Computed values

surface obtained by adsorbing 0.8 HF per nm² on bare a-HfO2, in-plane supercell area: 1.20 nm2; HSE06//r2SCAN+rVV10 (remark: one patch of a glass that a learned potential made); E_VBM − E_vac for the upper half of the slab: -7.71 eV; lowest empty level of the top half of the slab, measured from vacuum: -2.24 eV
Si(100)-(2×1):H (one H on each dimer atom) with 3.4 H per nm² replaced by F, in-plane supercell area: 1.18 nm2; r2SCAN+rVV10 (remark: this method missed its lab check on level shifts); E_VBM − E_vac for the upper half of the slab: -5.95 eV; lowest empty level of the top half of the slab, measured from vacuum: -4.61 eV
chlorine-modified amorphous InGaZnO4 (bare starting surface, 3.4 substitutions/nm², each replacing one O with 2 Cl), in-plane supercell area: 1.16 nm2; r2SCAN+rVV10 (remark: a rebuilt layer, which a real surface needn't reach; one patch of a glass that a learned potential made); E_VBM − E_vac for the upper half of the slab: -7.68 eV; lowest empty level of the top half of the slab, measured from vacuum: -5.74 eV
hydroxylated α-Al2O3(0001) with 15.3 bridging OH/nm², after substitution of 10.2 OH/nm² by Br, in-plane supercell area: 1.37 nm2; r2SCAN+rVV10 (remark: a rebuilt layer, which a real surface needn't reach); E_VBM − E_vac for the upper half of the slab: -7.47 eV; lowest empty level of the top half of the slab, measured from vacuum: -2.87 eV